{"compound": "AgAuN4Te2", "space_group": "P-1", "method": "r2SCAN+rVV10", "volume [Å³/atom]": 25.5}